Crystal & Space group & Case & Method & Remark & Result & expt. \\
\hline
rocksalt PbSe & - & - & HSE06@PBE & - & calculated minimum direct band gap 0.539 eV & smallest direct gap = 0.29 eV (rocksalt, 300 K, direct) \\
Th2Co17 & R-3m & neutral Th vacancy, 38-atom cell, Co-rich & MACE-MPA-0 (machine-learned potential) & - & formation enthalpy 4.1 eV & - \\
ε-GaTe & - & isolated sheet, layer number N = 1 & PBE & - & ionization energy 5.3 eV & GaTe (C2/m): ionisation energy = 4.95 eV \\
FeNiHf2O6 & R3 & - & PBE & - & maximum atom-resolved spin moment 3.465 μB & - \\
Mg3AlSi8 & R-3m & - & WC & doubtful: the cell and its end members may not have kept one structure & mixing enthalpy with respect to R-3m MgSi2 and R-3m AlSi2 6.442 meV atom⁻¹ & - \\
CdSn3O4 & - & sheet & revPBE & doubtful: the average over energy may be far from the value at the Fermi level itself, and can even change the other way & electronic DOS in a window of about ±0.4 eV centered on the Fermi energy 0.003 states/eV per atom & - \\
MoAl5 & R-3c & substitutional gallium on the aluminum site (next to 9 Al and 3 Mo), Ga doping level: 3.33% & AM05 & - & electronic DOS in a window of about ±0.4 eV centered on the Fermi energy 0.246 states/eV per atom & - \\
Al8Se7S & P3m1 & Cl substituting for Se (site 4 of 7), 1 in 28 & PBE+D3 & doubtful: the moment doesn't fit the electron count, so bands are partly filled on this k-mesh & calculated largest eigenvalue gap in the neighborhood of the Fermi level 0.499 eV; calculated E_LUMO − E_HOMO 0.000 eV & - \\